Computed values

Crystal & Symmetry & Case & Functional & Remark & Isotropic hyperfine constant a(²⁹Si) [MHz] & b(²⁹Si) (A∥ = a + 2b) [MHz] \\
\hline
diamond cubic Si & - & Al–Cr complex (Al_Si–Cr_i), charge 0, spin 5/2, about C3v symmetry, nucleus: Si with 4 Si at 2.36 Å, 4.53 Å from the atom with the most spin, mean of 3 alike & PBEsol on HSE06 geometries & the isotropic part lacks core polarization & -4.09 & -0.13 \\
4H-SiC & P63mc & B on C's site, 4H polytype, charge +1, spin 1, on the quasi-cubic site of C, about Cs symmetry, nucleus: Si with 4 C at 1.88 to 1.90 Å, 4.77 Å from the atom with the most spin, mean of 2 alike & DD-PBE0 on HSE06 geometries & the ground state is unsure; the isotropic part lacks core polarization & 5.05 & -1.69 \\
β-Si3N4 & - & Au interstitial (Au_i), charge -2, spin 1/2, about Cs symmetry, nucleus: Si with 4 N at 1.68 to 1.74 Å, 5.54 Å from the atom with the most spin & DD-PBE0 on HSE06 geometries & this charge is never the stable one; the isotropic part lacks core polarization & -19.6 & -1.06 \\